[EOM-CCSD] tetragonal cesium potassium sulfide CsKS [P4/nmm]: mean F-center absorption energy (EOM-CCSD) = 2.58 eV, EOM-CCSD excitation energy of the lowest F-center sub-band = 2.47 eV, F-band splitting from EOM-CCSD = 0.18 eV
[EOM-CCSD] wurtzite LiCl: mean F-center absorption energy (EOM-CCSD) = 3.53 eV, EOM-CCSD excitation energy of the lowest F-center sub-band = 3.50 eV, F-band splitting from EOM-CCSD = 0.08 eV
[EOM-CCSD] rorisite (CaClF) [P4/nmm]: mean F-center absorption energy (EOM-CCSD) = 3.60 eV, EOM-CCSD excitation energy of the lowest F-center sub-band = 3.38 eV, F-band splitting from EOM-CCSD = 0.67 eV